Computed values

Calculations on ordered Al$_{0.375}$In$_{0.375}$Ga$_{0.25}$P$_{0.25}$As$_{0.75}$ (Pm, no. 6) with RPBE+D3 (remark: doubtful: it includes the strain energy of another functional's geometry) yield an E$_{mix}$ (ref. In$_{3}$GaPAs$_{3}$ and Al$_{3}$GaPAs$_{3}$, both Pm) of 8.181 meV per atom.